First-principles data

LiFePO4 (space group R-3, #148), +4.5% (0001) biaxial strain
functional: LAK
remark: not the ground state
computed band gap Eg: 0.0 eV

NaBiTe2 (space group I41/amd, #141), under +4.5% shear between [110] and [001]
functional: DFT-HSE06
remark: doubtful: the cells may differ in a second way, such as a distortion that only some of them made, so their differences needn't come from the stated change
computed band gap Eg: 1.0 eV

CdHg5Te6 (space group C2, #5)
functional: HSE06@PBE
computed band gap Eg: 0.9 eV

Cs2AgSbCl6 double perovskite (space group Fm-3m, #225), +3% biaxial strain parallel to (001), zero out-of-plane strain
functional: DFT-PBE
computed band gap Eg: 1.4 eV

Sn2GeSe3 (space group P-3m1)
functional: DFT-PBE
computed band gap Eg: 0.0 eV

GeSi2N4 (space group P21/m)
functional: DFT-PBE
computed band gap Eg: 3.7 eV

Ca6As2Cl3Br3 (space group P-4m2)
functional: PBE0
computed band gap Eg: 3.3 eV

CuGaSTe (space group I212121, #24)
functional: DFT-PBEsol
computed band gap Eg: 0.1 eV